Formula & Space group & Functional & Result \\
\hline
Li-Ru-Ga compound Li4RuGa2 & R-3m, rhombohedral & a learned potential, on a structure that the potential relaxed and DFT didn't & volume after relaxation with a machine-learning interatomic potential instead of DFT 14.43 A^3/atom; MLIP formation energy (MLIP-relaxed structure, no DFT relaxation) -0.210 eV per atom; MLIP energy above competing phases (MLIP-relaxed structure, no DFT relaxation) 48 meV atom⁻¹ \\
Rh4ThSr4Ge4H5F & I-4m2, tetragonal & DFT (r2SCAN) & magnetization M 0.02 μB per atom \\